DFT results

Compound & Space group & System & Theory & Remark & Result & measured \\
\hline
MnFe7 & P2/m & +3% biaxial strain in the (001) plane, other dimensions held & PBE & - & mean nearest-neighbour (NN) spacing 2.457 Å; minimum distance from Fe to its nearest neighbors 2.440 Å; longest Fe–X distance (X = first-shell neighbor) 2.527 Å & - \\
alpha-germanium(II) telluride & R3m & uniaxially strained by +2.4% along [0001], zero transverse strain & HSE06@PBE & doubtful: the step to a band edge, which was taken from another method's bands, may not hold here & calculated smallest direct gap 0.919 eV & - \\
1T-tantalum disulphide & - & +0.5% uniaxial deformation along [1-100] & PBE+D3(BJ) & - & unit-cell edge length a 3.340 Å; unit cell dimension c 5.778 Å; D$_{calc}$ 7.313 g/cm³; mean nearest-neighbour (NN) spacing 2.466 Å; minimum distance from Ta to its nearest neighbors 2.466 Å; longest Ta–X distance (X = first-shell neighbor) 2.469 Å & unstrained TaS2 (1s, P-3m1): density = 7.1 g/cm³ (pycnometry); unstrained TaS2 (α, CdI2 type, P-3m1): a = 3.35, c = 5.86 Å \\
WMoCuAl$_{5}$ & P4/mmm & +3% biaxial strain parallel to (110), zero out-of-plane strain & EAM (force field) & - & strain energy per atom 14.31 meV per atom; average in-plane normal stress (+ tensile, − compressive) 4.417 GPa & - \\